Within DFT (r2SCAN), Ni substituting for Pt in Nb2Mn3Pt [P63/mmc] (1 in 6) is found to have a substitution energy of 0.79 eV.

A (001) film of Au2Cu3 (about 15 Å thick, with Li for the outermost Au) was studied in hybrid DFT (HSE06) (remark: doubtful), where its density of states within about 0.2 eV of the Fermi level equals 0.237 states/eV per atom.

Within TM, a (101̄0)-oriented Hf₂N surface [P3̄m1, trigonal] (8.3 Å thick layer) (remark: doubtful: it includes the strain energy of another functional's geometry) is found to have a surface energy of 3.02 J/m2.

Within hybrid DFT (HSE06), a neutral silicon-on-tellurium antisite defect in BaAg₂SiSe₂Te₂ [C2, monoclinic] (supercell of 32 atoms) is found to have a theoretical widest gap near the Fermi level of 0.949 eV and a theoretical gap between filled and empty levels of 0.000 eV.

Within DFT (r2SCAN), SrCu₂Si₂ [I4/mmm, tetragonal] is found to have a lattice constant a of 4.170 Å and a lattice constant c of 9.915 Å. Measurements on it find a = 4.2, c = 10 Å (ThCr2Si2 type).

Within hybrid DFT (HSE06), a silver-for-niobium substitution in layered LiNbO₂ (1/8 substitution) (remark: doubtful: it includes the strain energy of another functional's geometry) is found to have a substitution energy of 6.89 eV.

The (311) surface of Ag [Fm-3m] (7.3 Å film) was studied in PET-MAD-S 1.6 (machine-learned potential), where its surface energy equals 1.10 J/m2. Measurements on Ag (Fm-3m) find a mean surface energy of 1.13 J/m² (solid-vapor).

Ti₄FePd₃ [P4/mmm, tetragonal] was studied in EAM (force field) (remark: without LO-TO splitting), where its highest zone-center phonon equals 268 cm-1.

A lead-for-silver substitution in Cs₂AgNbS₄ [P1̄, triclinic] (1/4 substitution) was studied in MS0 (remark: doubtful: it includes the strain energy of another functional's geometry), where its substitution energy equals 1.53 eV.

Within MACE-MPA-0 (machine-learned potential), Sc substituting for In in La6In2CO [Fm-3m] (1 in 8) is found to have a substitution energy of 2.34 eV.

Within PBEsol+DMFT, a platinum-for-titanium substitution in CsCl-type TiCo (1/16 substitution) is found to have a largest lasting moment of a d shell in the paramagnet of 0.500 μB and a largest instantaneous moment of a d shell of 1.618 μB.

Bi substituting for Sn (next to 6 S) in ZrSnS2Te2 [P3m1] (1 in 8) was studied in rVV10, where its substitution energy equals 0.29 eV.

A sulfur-for-tellurium substitution (site 5 of 6) in Mg₃CdZn₂Te₆ [P1, triclinic] (1/24 substitution) was studied in r2SCAN+D4 (remark: doubtful: it includes the strain energy of another functional's geometry), where its substitution energy equals -0.99 eV.

a (112̄0)-oriented Pt₂PdSi₄ surface [R3̄m, rhombohedral] (9.6 Å thick layer) was studied in GAM, where its density of states within about 0.2 eV of the Fermi level equals 0.288 states/eV per atom.

A neutral Pt-on-As antisite in CaPtAs [P-6m2] (24-atom cell) was studied in DFT (r2SCAN), where its mean outward shift of the defect site's first shell of neighbours equals 0.141 Å and its largest shift of a host atom equals 0.141 Å.

Within DFT-PBEsol, a nitrogen-for-sulfur substitution (site 3 of 3) in Ca₆S₅ [C2/m, monoclinic] (1/15 substitution) is found to have a net spin moment of the cell of 1 μB and a largest spin moment on one atom of 0.014 μB.

Within DFT (r2SCAN), PdPt₅B₄ [C2, monoclinic] is found to have a volume of 12.3 Å³/atom.

Within hybrid DFT (HSE06), a tin-for-aluminum substitution in NiAs-type AlP [P6₃/mmc, hexagonal] (1/36 substitution) is found to have a density of states within about 0.4 eV of the Fermi level of 0.119 states/eV per atom.

Y₉ZnGa₂ [Cmmm, orthorhombic] was studied in DFT (r2SCAN), where its transverse speed of sound in a polycrystal equals 2.440 km/s and its elastic Debye temperature equals 264.3 K.

Within HSE06+D3(BJ), a sheet of W2Mo3Se10 [Cm] (2 layers) is found to have a theoretical smallest direct gap of 1.874 eV and a hole mass (harmonic mean over directions) of 1.171 m_e. Measurements on bulk Mo0.6W0.4Se2 (alloy, P63/mmc) find a smallest direct gap of 1.55 eV (single crystal, 300 K, A exciton transition energy, exciton binding not added, piezoreflectance).

Within DFT (r2SCAN), Nb is found to have a lattice constant a of 3.304 Å. Measurements on Nb (Im-3m) find a = 3.3 Å (293 K, X-ray diffraction).

A neutral Be-on-B antisite (site 3 of 3) in BeB2C2 [Pmmn] (40-atom cell, from the pure elements) was studied in r2SCAN+rVV10, where its formation energy equals 2.82 eV.

Within DFT-PBEsol, K4ICl3 [Pm-3m] is found to have a bulk modulus of 16 GPa.

Within hybrid DFT (HSE06), a (110)-oriented TiV₅Mn₄ surface [P4/mmm, tetragonal] (8.1 Å thick layer) is found to have a theoretical band gap of 0.00 eV.

Within DFT (r2SCAN), Sb substituting for Ir in RhIr2Te6 [C2/m] (1 in 12) is found to have a density of states within about 0.4 eV of the Fermi level of 0.314 states/eV per atom.

InN [P4₂/mnm, tetragonal] was studied in M06-SX, where its theoretical band gap equals 0.91 eV. As measured, InN (phase not stated) has a band gap of 0.7 eV (298 K, low doping, approximate).

A tantalum-for-yttrium substitution in Y₂NbIr₃ [P6₃/mmc, hexagonal] (1/12 substitution) was studied in HSEsol, where its density of states within about 0.4 eV of the Fermi level equals 0.530 states/eV per atom.

Within DFT (r2SCAN), a two-dimensional (2D) nanosheet of MoTlOI₄ [C2, monoclinic] (2-layer-thick film) (remark: not the ground state) is found to have a magnetic moment of 0.14 μB/atom.

Within DFT (r2SCAN), K2NiF4-type K₂ZnF₄ is found to have a theoretical smallest direct gap of 6.520 eV.

Within DFT-PBEsol, Ba₂SrV₂O₈ [R3̄m, rhombohedral] is found to have a formation energy of -2.87 eV/atom.

SrCu₃Ge₂ [C2/m, monoclinic] was studied in BEEF-vdW, where its density of states within about 0.4 eV of the Fermi level equals 0.403 states/eV per atom.

Within rVV10, a titanium-for-vanadium substitution in HfVS₄ [P3̄m1, trigonal] (1/6 substitution) (remark: doubtful: the cell isn't fully relaxed) is found to have a density of states within about 0.4 eV of the Fermi level of 0.389 states/eV per atom, a spin polarisation near the Fermi level of 79.46 %, a net spin moment of the cell of 5.08 μB and a largest spin moment on one atom of 1.150 μB.